Calculated properties

| formula | space group | system | functional | change in the relaxation volume on pairing [Å³] | largest displacement of a host atom [Å] | Bader charge of Mo [e] | shortest Mo-Cu distance [Å] | displacement of Mo off the lattice site [Å] | Bader charge of O [e] |
|---|---|---|---|---|---|---|---|---|---|
| cubic Cu | Fm-3m, cubic | Mo_Cu-O_i pair, cell with 108 lattice sites, defect–defect distance 1.91 Å, 4 bridging host atoms, O 5-fold coordinated to Cu | r²SCAN | 0.1 | 0.22 | 0.81 | 2.54 | 0.10 | -1.14 |